Computed values

- amorphous In-Ga-Zn oxide (In:Ga:Zn = 1:3:6), O atom (bonded to 2 Ga and 1 Zn at 1.84 to 1.91 Å), defect-free, quenched sample 8: r²SCAN with semicore states (remark: such values missed their lab check; a learned potential made the glass) C_Q(¹⁷O) 5.73 MHz
- diffusion of Sb along the coincidence interface between Rh(111) and Ti-terminated TiN(111), 16:13 surface unit cells, twist angle 13.9°, in-plane strain in TiN of -0.4% and -0.4%: r²SCAN (remark: this method missed its lab check; an idealized interface) sum of migration energy along [-101] and any defect formation energy 3.03 eV, sum of migration energy along [1-21] and any defect formation energy 3.03 eV, activation energy difference relative to bulk diffusion, along the easiest direction -0.32 eV, Q_gb,min − Q_bulk + E_seg -0.54 eV
- amorphous multicomponent oxide with In, Ga and Zn cations in a mole ratio of 2:3:1, O atom (bonded to 2 Ga and 1 Zn; 3.32 Å from the defect) at an O vacancy holding one H (charge +1; as H on metal; the missing O was bonded to 1 In, 2 Ga and 1 Zn; nearest metals Ga at 1.8 Å, Zn at 2.2 Å, In at 2.4 Å, Ga at 3.1 Å and Zn at 3.5 Å): r²SCAN (remark: such values missed their lab check; a learned potential made the glass; includes a lasting rearrangement of the glass) C_Q(¹⁷O) 6.12 MHz, electric-field-gradient (EFG) asymmetry η 0.55
- Ir(C5HF6O2)(CO) adsorbed on Ir(100), hfac: hexafluoroacetylacetonate: r²SCAN+rVV10//rev-vdW-DF2 (remark: the same calculation in rev-vdW-DF2 missed its lab check; a bond is so stretched that an adsorbate may be little more than its pieces) formation energy E_f with respect to solid iridium and gaseous CH₄, H₂O, HF and H₂ 9.70 eV
- polar o-Hf₀.₅Zr₀.₅O₂ with 6.25% of the cations replaced by Sr and 3.12% of the O sites left vacant as compensation, on a (111) polar-phase template at +2% epitaxial strain, in its own energetically favored orientation, one Hf₁₅Zr₁₅Sr₂O₆₂ quasirandom configuration: r²SCAN+rVV10 (remark: the best-oriented polar phase is strongly distorted) mean q_B(Sr) 1.60 e, mean q_B(Hf) 2.72 e, mean q_B(Zr) 2.68 e, mean q_B(O) -1.36 e
- C2H6 adsorbed on bare monoclinic HfO2(001), coverage 0.95 per nm², intact: r²SCAN+rVV10 (remark: the surface is metastable, as it has a lower form) net QTAIM charge of the adsorbate 0.02 e, adsorbate-induced shift of the vacuum level -0.46 eV
- ligand exchange Sn(N(CH₃)₂)4 + Si₂H₆ → SnH(N(CH₃)₂)3 + CH₃N(CH₃)SiH₂SiH₃ in the gas phase: ωB97M-V//ωB97X-D3(BJ) Eckart transmission coefficient for the highest-energy transition state at 100 °C 1, Eckart transmission coefficient for the highest-energy transition state at 200 °C 1, Eckart transmission coefficient for the highest-energy transition state at 300 °C 1, Eckart transmission coefficient for the highest-energy transition state at 400 °C 1
- gas-phase formation of Co(SiCl₃)(CO)₃ and SiCl₃CH₂CHCH₂ from Co(CH₂CHCH₂)(CO)₃ and Si₂Cl₆ by silylation: transition-state theory with Eckart tunneling on PW6B95-D3(BJ)//ωB97X-D3(BJ) (remark: not checked against measurements; part of the path wasn't followed, so the barrier may be higher) log10 of the bimolecular rate constant in cm³/(molecule·s) at 100 °C (high-pressure limit) -36.6, log10 of the bimolecular rate constant in cm³/(molecule·s) at 200 °C (high-pressure limit) -32.3, log10 of the bimolecular rate constant in cm³/(molecule·s) at 300 °C (high-pressure limit) -29.4, log10 of the bimolecular rate constant in cm³/(molecule·s) at 400 °C (high-pressure limit) -27.4